[rev-vdW-DF2] Pt in place of one Ni atom 2.1 Å below the Al/Ni-terminated NiAl(110) surface: height of Pt above the clean surface's top atoms = -2.12 Å, displacement of Pt from the lattice site = 0.02 Å, distance from Pt to the nearest Al = 2.55 Å, distance from Pt to the nearest Ni = 2.83 Å, Bader charge of Pt = -2.58 e, largest displacement of a host atom = 0.13 Å
[optB88-vdW//r2SCAN+rVV10] α-cristobalite SiO2(101) with 4.9 single silanols per nm², reaction BuSH → SBu* + H* (by S-H scission, opening one of the surface's Si-O bonds; BuSH = butanethiol), 1.63 nm² cell (remark: not checked against measurements): reaction energy (from the separated reactants to the adsorbed products) = 0.87 eV
[PBE0-D3(BJ)//ωB97X-D3(BJ)] dissociative electron ionisation of an isolated AsFBr2 molecule giving neutral AsFBr, Br⁺ and 2 outgoing electrons (remark: not checked against measurements): thermochemical threshold energy at 0 K = 14.48 eV
[r2SCAN on r2SCAN+rVV10 geometries] bare, unpassivated amorphous InGaZnO4, surface Ga atom (bonded to 4 O, and to N of the adsorbate; 1.7 Å below the adsorbate-free surface's top heavy atom) beside intact adsorbed ZrCp(NMe2)3, coverage 0.86 × 10¹⁴ cm⁻² (remark: one small patch, and a learned potential made the glass; at best metastable, as a reacted form is lower): Bader charge of Ga (ground state) = 1.84 e, Bader charge of Ga (with the core hole, counting its charge) = 2.19 e
[ωB97M-V//r2SCAN+rVV10] Hf(OMe)4 adsorbed on diamond(100)-(2×1), with one H on each dimer atom, intact molecule, surface coverage 0.99 nm^-2 (remark: not checked against measurements; counts from the monomer, though the vapour can be largely dimers): adsorption energy (negative if bound) = -0.65 eV
[LDA] anatase TiO2, (001) film clamped to the lattice of SrVO3, space group I41/amd, the ideal anatase cell's axes a ≤ b (remark: the same calculation in r2SCAN+rVV10 missed its lab check; r2SCAN+rVV10 missed a lab check of how strain shifts anatase's soft mode): soft-mode frequency along a = 223 cm-1, soft-mode frequency along b = 223 cm-1, soft-mode frequency along c = 353 cm-1, soft-mode share of the ionic permittivity along a = 0.84, soft-mode share of the ionic permittivity along b = 0.84, soft-mode share of the ionic permittivity along c = 1
[PBE0-D3(BJ) on r2SCAN+rVV10 geometries] amorphous SiBCN containing 8 atomic percent hydrogen (modeled as Si28B24N54C8H10), reaction Si-C + HF → Si-F + H-C of one molecule with one Si-C bond, one bond selected for low ETS, r = 1.98 Å, θ(Si–C–X) = 97°/102°/136°, nearest neighbors of attacked Si: 3 N and 1 C, of leaving C: 1 B and 3 Si (remark: the glass is a bond-switching model; this glass's gap and easiest reactions may be those of defects; the molecule splits at another bond first): calculated gap of the cell at Γ (in the product) = 3.84 eV
[r2SCAN] Pt atom occupying an Ta site in amorphous Ta2N, average over sites (remark: not checked against measurements; a learned potential made the glass; some hops differ from the host atom's; only 1 site gave a value; sites were chosen for an easy hop of the host's atom): binding energy to a neighbouring Ta vacancy (positive if they attract) = 0.28 eV, activation energy of the vacancy hop relative to Ta's own (barrier difference less binding) = -0.44 eV
[harmonic transition-state theory on RPBE//rev-vdW-DF2] MoOCl4* dissociation to MoCl4* + O* on CH3/Mo(110) with 7.1 CH3 species/nm², periodic surface cell of 1.12 square nanometres (remark: the barrier may be too high, as the path starts above the reactants' lowest state; the layer rearranges into a higher form than its reference, and a lower one may exist; may be too fast, as any rise to the separated fragments isn't counted): log10 of the reaction probability per collision from the gas (300 °C, if the layer doesn't block it) = -14.4
[HSE06] α-Al2O3, S in an interstitial position (S_i), at the global minimum of its migration energy profile (remark: a rival form or path lies close; not checked against measurements): lowest principal value of the elastic dipole (positive if it expands the crystal) (charge +2, Fermi level at the valence band top) = 25.7 eV, middle principal value of the elastic dipole (positive if it expands the crystal) (charge +2, Fermi level at the valence band top) = 25.7 eV, highest principal value of the elastic dipole (positive if it expands the crystal) (charge +2, Fermi level at the valence band top) = 43.6 eV
[r2SCAN+rVV10//rev-vdW-DF2] CHCHCCCH2CHC/Ir(111) (remark: the same calculation in rev-vdW-DF2 missed its lab check): formation energy (against CH4(g) and H2(g)) = 6.70 eV
[rev-vdW-DF2] solid Al(C7H9O2)3 (C7H9O2 has SMILES CC(=O)C1=C([O-])CCC1), molecular solid, space group: P21/c, formula units per primitive cell: 4 (remark: this method missed its lab check on differences between like compounds; this functional's sublimation energies depend on the pseudopotentials): static sublimation energy (no vibrations) = 188.7 kJ/mol, sublimation enthalpy at 298 K (estimated as the static energy minus 2RT) = 183.7 kJ/mol, energy to separate the crystal into unrelaxed molecules = 195.3 kJ/mol, energy change of a free molecule on relaxing from its shape in the crystal = -6.6 kJ/mol